Simulation summary

Zr3Cu4Si2/aluminum nitride (000-1) contact by r2SCAN => interfacial energy 1.75 J/m2
P-421m barium triselenide (101) on a R-3m antimony telluride (0001) substrate by r2SCAN+rVV10 => W_sep 0.35 J/m2, shortest interatomic distance across the interface 3.29 Å, interface dipole (ID) -0.24 eV
monolayer phosphorene on Pd(111) by r2SCAN+rVV10 with HSE06 band edges (remark: this method failed a lab check: a barrier's change between two contacts, against spectra) => φ_Bn 0.489 eV, φ_Bp 1.028 eV
β-Al1.25In0.25Ga0.5O3/β-(AlxGa1−x)2O3 (x = 0.25) interface on β-Al0.5Ga1.5O3(−201) by a dielectric-dependent hybrid + SOC (remark: this method failed a lab check: barrier for holes) => valence band offset E_v(first layer) − E_v(second layer) -0.050 eV
Fm-3m cobalt disilicide (110) on an I-42d silver indium telluride (110) substrate by r2SCAN+rVV10 => shortest interatomic distance across the interface 2.49 Å, interface dipole (ID) 0.46 eV
I-42d AgGaS2(110) on Fm-3m Na2S(111) by r2SCAN+rVV10 with HSE06 band edges => valence band offset E_v(film) − E_v(substrate) 0.10 eV, conduction band offset E_c(film) − E_c(substrate) -1.22 eV
amorphous SiO2/largely crystalline HfO2 with an oxide layer of 75% Pm and 25% Lu by r2SCAN (remark: a learned potential made the glass) => ΔVt -0.465 V, increase in stack thickness 2.615 Å, excess energy per cation over the crystalline oxide -0.171 eV
crystalline Au3Ta/amorphous zirconia, interfacial oxygen 2 nm⁻² by r2SCAN (remark: a learned potential made the glass) => electrode work function (WF) after interface cleavage 5.076 eV, rigid work of separation 3.082 J/m2
gallium(II) sulfide monolayer in contact with cobalt (0001) by r2SCAN+rVV10 with HSE06 band edges (remark: this method failed a lab check: a barrier's change between two contacts, against spectra) => φ_Bn 0.635 eV, φ_Bp 2.639 eV
Cmcm zirconium disilicide (021) on a R-3m Ba2PCl (0001) substrate by r2SCAN+rVV10 => shortest interatomic distance across the interface 2.27 Å, interface dipole (ID) 1.02 eV
amorphous Al0.6Ti0.4O1.7/4H-SiC interface by r2SCAN (remark: a learned potential made the glass) => insulator density 3.096 g/cm^3, electronic contribution to the insulator's dielectric constant 3.406
Ti3Pt5 on 4H-SiC(000-1) by r2SCAN with HSE06 band edges (remark: this method failed its lab check) => φ_Bn 1.56 eV, φ_Bp 1.58 eV
erbium/zinc sulfide (110) contact by r2SCAN => interfacial energy -4.53 J/m2
Ni(111) on Ta3N5(011) (pseudobrookite structure) by r2SCAN+rVV10 => interfacial separation 1.17 Å
Al0.5Ga0.5As0.625Sb0.375/MgS0.3125Se0.4375Te0.25 interface on InP(110) by HSE06 + SOC => valence band offset E_v(first layer) − E_v(second layer) 1.480 eV, calculated E_g(first layer) 1.338 eV, calculated E_g(second layer) 2.936 eV
P63/mmc thallium (10-10) on a F-43m aluminum phosphide (110) substrate by r2SCAN+rVV10 => shortest interatomic distance across the interface 2.79 Å, interface dipole (ID) -1.12 eV
crystalline ReTa/amorphous zirconia, interfacial oxygen 7 nm⁻² by r2SCAN (remark: a learned potential made the glass; this method failed its lab check) => eWF 3.996 eV
Pnma nickel germanide (011) on a Pmn21 Cu2MgSiSe4 (110) substrate by r2SCAN+rVV10 (remark: this method failed a lab check: work of separation) => W_sep 0.71 J/m2
I4/mmm WSi2(001) on Pmc21 InGaN2(010) [wurtzite (10-10)] by r2SCAN+rVV10 (remark: this method failed a lab check: work of separation) => W_sep 2.82 J/m2
P21/c tricalcium tungstate (010) on a Pnnm osmium diantimonide (110) substrate by r2SCAN+rVV10 => W_sep 0.85 J/m2, shortest interatomic distance across the interface 2.02 Å, interface dipole (ID) -0.46 eV
zirconium (0001)/B-terminated hafnium diboride (0001) (aluminium diboride type) stack by r2SCAN+rVV10 => W_sep 8.21 J/m2, adhesion work (no more than twice the surface energy of the metal) 3.90 J/m2, contact angle θ 0 °, interfacial separation 1.73 Å
zinc selenide/gallium arsenide interface on GaAs(110) by HSE06 + SOC (remark: this method failed a lab check: barrier for electrons) => conduction band offset E_c(second layer) − E_c(first layer) -0.057 eV [experiment: the interface of GaAs with ZnSe: conduction band offset = 0.113 eV (in size, internal photoemission)]
Pm-3m TbHg(100) on I4/mmm Ca2ZnN2(001) by r2SCAN+rVV10 (remark: this method failed a lab check: work of separation) => W_sep 2.37 J/m2
bilayer VC4O4F(H2O)2 by r2SCAN+rVV10 (remark: this method failed a lab check: normal stiffness) => out-of-plane interlayer stiffness 114.8 GPa/nm
Fm-3m barium telluride (100) on a Fmmm Cs2P3 (100) substrate by r2SCAN+rVV10 => W_sep 0.25 J/m2, shortest interatomic distance across the interface 3.25 Å, interface dipole (ID) 0.87 eV
P63/mmc Ru2B3 (10-12) on a P4/mmm NbRu (101) substrate by r2SCAN+rVV10 => W_sep 5.49 J/m2, shortest interatomic distance across the interface 2.21 Å, contact potential difference 0.60 eV
monolayer MoS2 on Au(111) by r2SCAN+rVV10 => unrelaxed W_sep 0.640 J/m2, interfacial spacing 2.794 Å, contact work function 5.247 eV, vacuum-level shift ΔE_vac upon sheet adsorption -0.444 eV
Pt3Sn (111)/Sr-terminated strontium hafnate (010) (orthorhombic perovskite type) stack by r2SCAN+rVV10 => interfacial separation 2.60 Å
In0.9375Ga0.0625P0.5Sb0.5/Al0.8125Ga0.1875Sb on GaSb(001) by HSE06 + SOC => conduction band offset E_c(second layer) − E_c(first layer) 0.858 eV, valence band offset E_v(first layer) − E_v(second layer) -0.006 eV, calculated E_g(first layer) 0.519 eV, calculated E_g(second layer) 1.371 eV
Pm-3m SrZrO3(100) on Fd-3m ZnGa2O4(100) by r2SCAN+rVV10 => W_sep 2.06 J/m2, shortest interatomic distance across the interface 1.88 Å, interface dipole (ID) -2.17 eV
W3Nb/amorphous alumina by r2SCAN (remark: a learned potential made the glass; this method failed a lab check: effective work function on HfO₂) => eWF 4.087 eV
IrNb on amorphous Al2O3 by r2SCAN (remark: a learned potential made the glass) => electrode work function (WF) after interface cleavage 3.829 eV, rigid work of separation 2.783 J/m2